At the r2SCAN on HSE06 geometries level, W on Ga's site in InGaZnO4 in P2/m (Ga and Zn ordered in rows, charge +1, spin 1, about Cs symmetry, nucleus: Zn with 4 O at 1.95 to 2.03 Å, 3.24 Å from the atom with the most spin, mean of 2 alike) (remark: the isotropic part lacks core polarization) shows a ⁶⁷Zn isotropic hyperfine interaction A_iso of 8.63 MHz and an axial component (A∥ − A_iso)/2 of the ⁶⁷Zn hyperfine tensor of 0.16 MHz. According to HSE06, the (Vac(O) + Cu(Zn)) complex in wurtzite zinc oxide (charge 0, spin 1/2, about Cs symmetry, nucleus: Zn with 4 O at 1.96 to 2.00 Å, 3.19 Å from the atom with the most spin) (remark: this charge is never the stable one; the isotropic part lacks core polarization) has a ⁶⁷Zn isotropic hyperfine interaction A_iso of -1.42 MHz and an axial component (A∥ − A_iso)/2 of the ⁶⁷Zn hyperfine tensor of -0.38 MHz.